r2SCAN+D3(BJ)-ATM predicts that chalcopyrite MgGeSb$_2$ has a ΔH$_f$ of -0.12 eV per atom. SOGGA gives tetragonal TiRh$_2$Ga (space group P4/mmm) a ΔH$_f$ of -0.78 eV per atom. DFT (PBEsol) gives trigonal CsYS$_2$O$_8$ (space group P$\bar{3}$m1) a ΔH$_f$ of -2.20 eV per atom. MS1 gives cubic MgPtSn (space group F$\bar{4}$3m) a ΔH$_f$ of -0.76 eV per atom. Measurements on CaN6 (Fddd) find a formation enthalpy of 14.6 kJ/mol. DFT-LDA predicts that orthorhombic CaN$_6$ (space group Fddd) has a ΔH$_f$ of -0.63 eV per atom. DFT (PBEsol) gives orthorhombic NbMoB$_2$ (space group Amm2) a ΔH$_f$ of -0.71 eV per atom. HSE06 hybrid DFT predicts that Rh2ZnAl (space group P4/mmm) has a ΔH$_f$ of -1.02 eV per atom. HSE06 hybrid DFT gives tetragonal HgMg$_4$S$_5$ (space group I$\bar{4}$m2) a ΔH$_f$ of -1.30 eV per atom. BLYP predicts that orthorhombic VPd$_2$ (space group Cmcm) (remark: doubtful: it includes the strain energy of another functional's geometry) has a ΔH$_f$ of -0.17 eV per atom. DFT (PBEsol) predicts that SrCuBi (space group P63/mmc) has a ΔH$_f$ of -0.53 eV per atom. HSE06 hybrid DFT gives tetragonal La$_2$Co$_2$O$_3$S$_2$ (space group I4/mmm) (remark: not the ground state) a ΔH$_f$ of -2.34 eV per atom. PET-MAD-S 1.6 (machine-learned potential) predicts that RbPbSbCl6 (space group P312) has a ΔH$_f$ of -1.42 eV per atom.